Simulation summary

Formula; Space group; Method; Result
Al2Mg2S5; P-3m1, No. 164; r²SCAN+rVV10; "mean Bader basin volume (Mg) 5.5 Å³; mean Bader basin volume (Al) 5.4 Å³; mean Bader basin volume (S) 31.4 Å³"
AlAsBa2Bi; P2_1/m, No. 11; r²SCAN+rVV10; "mean Bader basin volume (Ba) 31.4 Å³; mean Bader basin volume (Al) 19.2 Å³; mean Bader basin volume (Bi) 56.6 Å³; mean Bader basin volume (As) 42.5 Å³"
BiCdNpO6; P-31c, No. 163; r2SCAN; "mean Bader basin volume (Bi) 18.0 Å³; mean Bader basin volume (Cd) 14.7 Å³; mean Bader basin volume (Np) 13.2 Å³; mean Bader basin volume (O) 14.7 Å³"
TlNiPaS3; Cmcm; r2SCAN; "mean Bader basin volume (Tl) 29.6 Å³; mean Bader basin volume (Ni) 12.9 Å³; mean Bader basin volume (Pa) 18.7 Å³; mean Bader basin volume (S) 25.8 Å³"